According to r²SCAN, Fe5SiB2 [I4/mcm] has a width of the energy window where the principal components of Re ε differ in sign of 0.00 eV, a CIELAB chroma of 4, a L* value of 77, a redness (a*) of 0.00, a b* of 4 and a minimum plasma frequency over polarization directions of 3.89 eV. According to r²SCAN, Ir$_{3}$Zn [P6$_{3}$/mmc, no. 194] has a B$_{0}$ of 291 GPa. At the a photodiode's simulation (drift-diffusion, with HSE06's gap and AMSET on r²SCAN's bands) level, Sc$_{2}$MoO$_{6}$ [P321, no. 150] (wavelength: 248, thickness: 2000, diameter: 50, bias: 3, gap: HSE06, bands: semilocal) shows a bandwidth (BW) as a photodiode of 0.63 GHz, a QE at 248 nm of 100 %, a bandwidth-efficiency product of 0.63 GHz and a J$_{sat}$ of 139.1 A/cm². According to r²SCAN, from the Fermi surface, ZrSi2-type titanium digermanide has a mean free-carrier plasma frequency ω$_{pl}$ of 2.99 eV.